Computed values

## cubic TiN(100) on a monoclinic ZrSe<sub>3</sub>(001) substrate
r2SCAN+rVV10 with HSE06 band edges results
remark: this method failed a lab check: a barrier's change between two metals on one substrate
Schottky barrier to the conduction band: 0.31 eV
Schottky barrier to the valence band: 0.63 eV

## Bi(0001)/CrB-structured TaB(111) interface
r2SCAN+rVV10 results
reversible work per unit area to separate the interface into two free surfaces: 1.20 J/m2
work of adhesion (capped at twice the metal surface energy): 0.62 J/m2
Young–Dupré contact angle: 0 deg
interfacial separation: 2.39 Å

## crystalline Nb<sub>3</sub>W gate electrode on amorphous HfSiO<sub>4</sub>, with 2 O/nm² at the interface
r2SCAN results
remark: a learned potential made the glass; this method failed its lab check
effective gate work function φ<sub>m</sub>,eff: 4.248 eV

## TiCr<sub>2</sub>/ZnTe(110) contact
r2SCAN with HSE06 band edges results
remark: this method failed its lab check
Schottky barrier to the conduction band: 0.88 eV
Schottky barrier to the valence band: 1.08 eV

## TiAl(101)/rhombohedral perovskite-structured LaAlO<sub>3</sub>(11−20) interface
r2SCAN+rVV10 with HSE06 band edges results
Schottky barrier to the conduction band: 1.02 eV

## B2 NdHg(100) on orthorhombic MoO<sub>3</sub>(100)
r2SCAN+rVV10 results
remark: this method failed a lab check: work of separation
work per unit area to separate the interface into two free surfaces: 4.62 J/m2

## Sb-doped Au at 600 K
r2SCAN results
intergranular segregation free energy: -0.408 eV
minimum segregation energy: -0.535 eV
misfit volume ΔV: 7.195 Å³

## GaAs<sub>0.4375</sub>P<sub>0.5625</sub>/AlAs<sub>0.75</sub>P<sub>0.25</sub>, coherently strained to (110)-oriented GaAs
HSE06+SOC results
conduction band discontinuity ΔE<sub>c</sub> (positive if higher in the second layer): -0.159 eV
valence band discontinuity ΔE<sub>v</sub> (positive if higher in the first layer): 0.477 eV
computed band gap of the first layer: 1.664 eV
computed band gap of the second layer: 1.982 eV